DFT results

According to TM, tetragonal GaAl6BN8 (P-4m2) has a formation energy of -1.19 eV/atom. According to DFT-LDA, CaLa2Zn (P4/mmm) has a density of states within about 0.2 eV of the Fermi level of 1.054 states/eV per atom.